r2SCAN gives Li₄O (P3̄m1) a total DOS at the Fermi energy of 0.18 per eV per atom.
r2SCAN predicts that Cu₈Bi (P3̄) has a total DOS at the Fermi energy of 0.29 per eV per atom.
r2SCAN predicts that Ti₁₁CrGa₆ (P3̄1m) has a total DOS at the Fermi energy of 0.55 per eV per atom.
r2SCAN+U predicts that CuTiO₂ (Pmma) has a total DOS at the Fermi energy of 0.10 per eV per atom.
r2SCAN predicts that C14 CeOs₂ (P6₃/mmc) has a total DOS at the Fermi energy of 1.04 per eV per atom.
r2SCAN+rVV10 gives NiAs-type CoSe a total DOS at the Fermi energy of 0.494 per eV per atom.
r2SCAN predicts that SrGaSn5 (P3m1) has a total DOS at the Fermi energy of 0.06 per eV per atom.
r2SCAN predicts that Fe₃₂AsSe₈S₂₃ (Cm) has a total DOS at the Fermi energy of 0.17 per eV per atom.
r2SCAN+rVV10 gives Mn₅AgAs₂ (Pmmn) a total DOS at the Fermi energy of 0.46 per eV per atom.